First-principles data

CsPaV2O8 [P-3m1] / DFT-r2SCAN / ΔH_f -2.95 eV per atom